Computed values

According to RPBE, diffusion of the Al self-interstitial along the Σ7 (321)[-111] symmetric tilt grain boundary in CsCl-type RuAl (remark: not checked against measurements; a path might leave an antisite behind; may depend on the cell's width; the defect's lowest form includes an antisite, and might come apart) has a lowest-direction migration energy relative to bulk of 0.57 eV and a migration barrier in the easiest direction minus the bulk's, plus the segregation energy of -3.25 eV.
At the harmonic transition-state theory on r2SCAN+rVV10//rev-vdW-DF2 level, the AlH(CH3)2Cl* + Ti(CH3)Cl2* → Al(CH3)2Cl* + TiH(CH3)Cl2* step on the (110) surface of Al3Ti with Al termination (remark: the same calculation in rev-vdW-DF2 missed its lab check on barriers; may include the slab's own magnetism; the program warned about an electronic state; only an estimate, as no saddle converged) shows a base-10 logarithm of the per-site forward rate constant in s⁻¹ at 200 °C and unit coverages of 1.8, a base-10 logarithm of the per-site forward rate constant in s⁻¹ at 300 °C and unit coverages of 3.7 and a base-10 logarithm of the per-site forward rate constant in s⁻¹ at 400 °C and unit coverages of 4.9.
At the optB88-vdW//rev-vdW-DF2 level, Hf(NH)I* on Hf/N-terminated HfN(100) (remark: the same calculation in rev-vdW-DF2 missed its lab check; the program warned about an electronic state) shows an E_f (vs. Hf(s), HI(g), NH3(g), H2(g)) of -3.64 eV.
According to DD-PBE0 on r2SCAN+rVV10 geometries, Ca4Zr3O10 (space group P2_1/c) (remark: the Ruddlesden-Popper cell can't hold tilts that may lower it) has a calculated band gap of 6.28 eV.